{"formula": "complex of one oxygen vacancy and 2 hydrogen atoms near the a-La₂O₃/a-SiO₂ interface", "case": "1.6 angstroms inside the SiO₂ (amorphous) from interface 1", "xc": "TASK", "remark": "one site in one model; a metastable level in HSE06; the passivant doesn't stay bonded at the defect; the defect moves or rebonds away from this site; an unsure charge correction; its depth differs with its charge; the same calculation in HSE06 missed its lab check", "Fermi level above the amorphous La₂O₃ VBM at which charge states +4 and +2 have equal formation energy [eV]": 3.17}